Calculated properties

crystal; symmetry; case; method; remark; result
Y5Sb3; #193; -; HSE03; -; near-Fermi-level density of states (DOS, window half-width ≈ 0.4 eV) 0.669 states/eV per atom
Ca4Ti4O11; #6; -; r2SCAN; -; "near-Fermi-level density of states (DOS, window half-width ≈ 0.4 eV) 0.281 states/eV per atom; degree of spin polarisation around EF -2.40 %; largest single-site spin moment (m_max) 0.135 μ_B"
TiV2WSi8; #3; v_Si^0 (site 1 of 8), 36-atom cell; HSE06; -; near-Fermi-level density of states (DOS, window half-width ≈ 0.4 eV) 0.286 states/eV per atom
Ta2Al; #141; -; r2SCAN+SOC; -; near-Fermi-level density of states (DOS, window half-width ≈ 0.4 eV) 0.492 states/eV per atom
Zr2CoPt; #26; -; AM05; -; near-Fermi-level density of states (DOS, window half-width ≈ 0.4 eV) 0.805 states/eV per atom
TaNbW2Co12; #156; V_W^0 (site 2 of 2), 48-atom cell; PBEsol; -; "near-Fermi-level density of states (DOS, window half-width ≈ 0.4 eV) 1.081 states/eV per atom; degree of spin polarisation around EF -11.27 %; net magnetic moment of the simulation cell (spin only) 11.34 μ_B; largest single-site spin moment (m_max) 0.997 μ_B"
Ba3Sr2Ca; #65; -; rMS-RPBEl; -; near-Fermi-level density of states (DOS, window half-width ≈ 0.4 eV) 1.492 states/eV per atom
L12 Pt3In; -; As_In, 25% As; HSE06; -; near-Fermi-level density of states (DOS, window half-width ≈ 0.4 eV) 0.453 states/eV per atom
Zr2PdNiGe4; #6; Sb_Ge (next to 3 Ge, 2 Ni, 2 Pd and 2 Zr), 1 in 16; LDA; -; near-Fermi-level density of states (DOS, window half-width ≈ 0.4 eV) 0.412 states/eV per atom
HfNb5C4; #2; V_C^0 (next to 2 Hf and 4 Nb), 30-atom cell; HSE06; -; near-Fermi-level density of states (DOS, window half-width ≈ 0.4 eV) 0.369 states/eV per atom
Ti4N3; R-3m; -; PBEsol; doubtful: the average over energy may be far from the value at the Fermi level itself, and can even change the other way; near-Fermi-level density of states (DOS, window half-width ≈ 0.4 eV) 0.475 states/eV per atom
Hf3ZrN4; #194; -; PBEsol; -; near-Fermi-level density of states (DOS, window half-width ≈ 0.4 eV) 0.255 states/eV per atom
Pt2AuCu; #194; Zn_Cu, 12.5% Zn; WC; -; near-Fermi-level density of states (DOS, window half-width ≈ 0.4 eV) 0.613 states/eV per atom
MgScSe2; #164; Se_i^0, 36-atom cell; PBEsol; -; near-Fermi-level density of states (DOS, window half-width ≈ 0.4 eV) 0.270 states/eV per atom
RuCo5; #164; Ir_Co (site 4 of 5), 3.33% Ir; r2SCAN; -; "near-Fermi-level density of states (DOS, window half-width ≈ 0.4 eV) 0.871 states/eV per atom; degree of spin polarisation around EF -50.34 %; net magnetic moment of the simulation cell (spin only) 52.1 μ_B; largest single-site spin moment (m_max) 1.921 μ_B"
TaSn3S8; #10; V_S^0 (site 4 of 4), 24-atom cell; HSE06+D3(BJ); -; near-Fermi-level density of states (DOS, window half-width ≈ 0.4 eV) 0.199 states/eV per atom